[r2SCAN+rVV10] SiO2(101) (α-cristobalite, 4.9 single silanols/nm²), loss peak (mostly the C-H stretch of CH2 bonded to C and N) in the infrared difference spectrum (after less before, reacting groups only, field normal to the surface, 20 cm-1 line width) of the step O-Hf(NEtMe)(OH)2* + H2O → O-Hf(OH)3* + HNEtMe (earlier: Hf(NEtMe)4 binds at O-H and loses NEtMe as HNEtMe, then H2O replaces the grafted group's NEtMe with OH, releasing HNEtMe (twice)), cell covering 1.6 square nanometres (remark: not checked against measurements; the product may have lower forms): infrared intensity lost (per cell, as that of one line of the same height) = 81 km/mol